| Formula | Case | Functional | Remark | Result |
|---|---|---|---|---|
| an O vacancy with added S near the interface of amorphous Al2O3 on amorphous InGaZnO4 | 1.2 Å into the amorphous Al2O3 from interface 1 | HSE06 | one site in one model; this method missed its lab check | transition level above valence band of amorphous InGaZnO4 (+2/0) 1.18 eV |
| O-vacancy defect near the interface of an amorphous SiO<sub>2</sub> film on amorphous InGaZnO<sub>4</sub> | mixed In/Zn coordination (2 In, 2 Zn), 5.3 Å inside a-InGaZnO<sub>4</sub> from interface 2 | TASK | one site in one model; the glass itself may hold the carrier; not converged with the cell's size; a lower structure may be missing; the same calculation in HSE06 missed its lab check | transition level above valence band of amorphous InGaZnO4 (+2/0) 2.45 eV |
| S-decorated O vacancy near the interface of amorphous HfO<sub>2</sub> on amorphous InGaZnO<sub>4</sub> | a-InGaZnO<sub>4</sub> side of interface 1, d = 0.8 Å | r²SCAN | one site in one model; a metastable level in HSE06; the glass itself may hold the carrier; includes a wider rearrangement of the stack; the same calculation in HSE06 missed its lab check | transition level above valence band of amorphous InGaZnO4 (+3/+2) 0.78 eV; transition level above valence band of amorphous InGaZnO4 (+1/0) 0.87 eV |